According to r2SCAN + spin-orbit coupling, RbAuH2F8 in C2/m has a VB spin splitting of 0.00 meV, a valence-band spin-splitting strength α_v of 0.00 eV Å, a conduction-band spin splitting Δ_c of 0.00 meV and a spin-splitting parameter α of the conduction band of 0.00 eV Å. According to r2SCAN + spin-orbit coupling, Cs2Ga2TeS3 in Cm has a VB spin splitting of 0.00 meV and a conduction-band spin splitting Δ_c of 20 meV. At the r2SCAN + spin-orbit coupling level, Na2SrThSe4 in P2/m shows a VB spin splitting of 0.00 meV, a valence-band spin-splitting strength α_v of 0.00 eV Å, a conduction-band spin splitting Δ_c of 0.00 meV and a spin-splitting parameter α of the conduction band of 0.00 eV Å. According to r2SCAN + spin-orbit coupling, CaAg2SiF8 in P2/m has a VB spin splitting of 0.00 meV, a valence-band spin-splitting strength α_v of 0.00 eV Å, a conduction-band spin splitting Δ_c of 0.00 meV and a spin-splitting parameter α of the conduction band of 0.00 eV Å.